First-principles data

| formula | case | method | remark | electronic adsorption energy ΔE_ads, exothermic negative [eV] |
|---|---|---|---|---|
| CH₂F₂/fluorinated m-HfO₂(-111) (18.3 F nm⁻²) | coverage 0.76 per nm², intact | rev-vdW-DF2//r2SCAN+rVV10 | not checked against measurements; the surface is metastable, as it has a lower form | -0.33 |